1. CH₃-terminated Si(111) (one CH₃ per surface Si atom), surface Si atom (bonded to 3 Si, and to O of the adsorbate; 2.7 Å below the adsorbate-free surface's top heavy atom) beside reacted H2O2 (split into H2O (with no bond to the surface) and O (on Si)), coverage 0.87 per nm²: r2SCAN on r2SCAN+rVV10 geometries (remark: other products may be lower) Bader charge of Si (ground state) 0.66 e, Bader charge of Si (with the core hole, counting its charge) -0.39 e